[DFT-HSE06] Ca2Pt4AgGa3 (P-4m2, #115), neutral platinum monovacancy (site 1 of 3), 30-atom cell: density of states N(E) averaged over approximately EF ± 0.4 eV = 0.319 states/eV per atom
[BEEF-vdW] Al5P2As3 (C2), (100) surface, 8.8 Å film: electron affinity = 4.72 eV
[DFT-PBEsol] Pd3Mg (Fmmm, #69): theoretical band gap = 0.00 eV
[DFT-HSE06] Pt2AgSn4 (R-3m, #166), neutral platinum on the tin site (6-fold site), 28-atom cell: density of states N(E) averaged over approximately EF ± 0.4 eV = 0.299 states/eV per atom
[DFT-r2SCAN] MgVO3 (Cmcm, #63): CBM effective mass = 2.34 m_e
[r2SCAN+SOC] VMnAl2 (F-43m, #216): CBM effective mass = 0.51 m_e
[DFT-HSE06] YScCu (I4mm, #107): density of states N(E) averaged over approximately EF ± 0.4 eV = 0.701 states/eV per atom
[PET-MAD-S 1.6 (machine-learned potential)] In5AlAs4Sb2 (P1, #1), neutral aluminum on the arsenic site (site 2 of 4), 24-atom cell, from the pure elements: ΔEf = 2.43 eV
[DFT-PBEsol] (11-20) Sn2AsTe surface (R3m, #160), 8.2 Å film: workfunction = 4.62 eV
[DFT (LDA)] Ga3Al5As8 (Cm, #8): theoretical widest band gap in the vicinity of the Fermi level = 0.917 eV, theoretical E_gap (HOMO-LUMO) = 0.917 eV
[DFT-PBEsol] YRh7 (Fm-3m, #225), ruthenium replacing rhodium (next to 12 Rh), 1 in 28: density of states N(E) averaged over approximately EF ± 0.4 eV = 0.994 states/eV per atom
[MACE-MPA-0 (machine-learned potential)] Cu2AgAuGa4O8 (C2/m, #12): volume per atom = 12.0 A^3/atom
[DFT-r2SCAN] Cu2ZnSiSe2Te2 (C2): a = 12.77 Å, unit-cell edge length b = 5.764 Å, unit-cell parameter c = 5.739 Å
[DFT-PBEsol] Co5GaB2 (Immm): a = 2.683 Å, unit-cell edge length b = 5.195 Å, unit-cell parameter c = 10.94 Å, mass density = 8.409 g/cc, avg. NN distance rNN = 2.072 Å, mean nearest-neighbour (NN) distance of boron for a coordination number of 7 = 2.026 Å
[DFT-PBEsol] IrCo5Ni (I4mm): net spin moment = 1.21 μB per atom
[DFT-PBEsol] Ag5Cu2 (R-3m), Pd substituting for Ag (site 1 of 3), 1 in 20: substitution energy E_sub = -0.30 eV
[SCAN] AgCu2 (Fd-3m, #227), neutral silver monovacancy, 24-atom cell, Ag-rich (remark: doubtful: it includes the strain energy of another functional's geometry): ΔEf = 1.44 eV
[DFT-r2SCAN] (10-11) D019 Ti3Sn surface, 3.4 Å film: workfunction = 3.78 eV
[r2SCAN+rVV10] Pb2SeTe (I41/amd, #141), neutral lead monovacancy, 32-atom cell (remark: doubtful: the moment doesn't fit the electron count, so bands are partly filled on this k-mesh): total spin moment per cell = 0.812 μB, largest on-site spin moment = 0.157 μB
[DFT-r2SCAN] (010) Y6ZnSe5 surface (C2/m, #12), 12.1 Å film: density of states N(E) averaged over approximately EF ± 0.2 eV = 0.432 states/eV per atom
[DFT-PBEsol] Ta3Nb2N5 (P-6m2, #187), neutral tantalum on the niobium site, 40-atom cell, from the pure elements: ΔEf = -0.02 eV
[MACE-MPA-0 (machine-learned potential)] Ca2SnSiO6 (C2/m, #12): formation enthalpy = -2.58 eV per atom
[DFT (LDA)] CaCu2Sb2O4Se2 (P-1, #2), arsenic replacing selenium, 1 in 8 (remark: doubtful: it includes the strain energy of another functional's geometry): substitution energy E_sub = 0.98 eV
[AM05] MgSn3 (I4/mmm, #139), indium replacing tin (site 2 of 2), 1 in 24: density of states N(E) averaged over approximately EF ± 0.4 eV = 0.486 states/eV per atom
[DFT-HSE06] (001) Ta10W surface (C2/m, #12), 18.5 Å film: theoretical band gap = 0.00 eV
[DFT-HSE06] H4MnO2Br2 (C2/m, #12) (remark: not the ground state): theoretical widest band gap in the vicinity of the Fermi level = 4.444 eV, theoretical E_gap (HOMO-LUMO) = 4.444 eV, largest on-site spin moment = 4.397 μB
[DFT-HSE06] Ga6PAs5 (Pmm2, #25), lead replacing gallium (site 3 of 4), 1 in 12: theoretical widest band gap in the vicinity of the Fermi level = 0.600 eV, theoretical E_gap (HOMO-LUMO) = 0.000 eV
[WC] (110) Ni2CuAl surface (Pmmm, #47), 4.1 Å film: density of states N(E) averaged over approximately EF ± 0.2 eV = 0.631 states/eV per atom
[PET-MAD-S 1.6+D3(BJ) (machine-learned potential)] In4Se3S (Pm): Voigt–Reuss–Hill shear modulus = 15.94 GPa, VRH Young's modulus = 40.57 GPa, Voigt-Reuss-Hill Poisson ratio ν_VRH = 0.272
[DFT-r2SCAN] TiTa3Co7Cu (P3m1, #156), nickel replacing cobalt (next to 6 Co), 1 in 21 (remark: doubtful): a = 4.728 Å, unit-cell parameter c = 7.962 Å, mean distance between the dopant and its 6 nearest neighbours = 2.439 Å, relative change in mean atomic volume = 0.130 %
[DFT-r2SCAN] Al4PAs3 (P3m1, #156), silicon replacing arsenic (site 2 of 3), 1 in 12: substitution energy E_sub = 2.40 eV
[DFT-r2SCAN] (001) EuH2 surface (Pnma, #62), 13.8 Å film: net spin moment = 2.33 μB per atom